Simulation summary

TaNiB3 in Cmcm by r²SCAN -> N(E_F) including spin-orbit coupling 0.39 per eV per atom, E_coh with spin-orbit coupling 6.65 eV/atom
Y3IrPtIn3 in P-6 by r²SCAN -> N(E_F) including spin-orbit coupling 0.53 per eV per atom
rhombohedral Au₄LaY₃ in R3̄m by r²SCAN -> N(E_F) including spin-orbit coupling 0.49 per eV per atom
PbTe3 in Im-3m by r²SCAN+rVV10 -> N(E_F) including spin-orbit coupling 0.43 per eV per atom
BaAu2Ga in Pmmn by r²SCAN -> N(E_F) including spin-orbit coupling 0.46 per eV per atom
triclinic B₄Ir₄Pd in P1̄ by r²SCAN -> N(E_F) including spin-orbit coupling 0.34 per eV per atom
orthorhombic Au₃InSb in Cmcm by r²SCAN -> N(E_F) including spin-orbit coupling 0.28 per eV per atom
orthorhombic Au₄Bi₄Sr₃ in Immm by r²SCAN+rVV10 -> N(E_F) including spin-orbit coupling 0.27 per eV per atom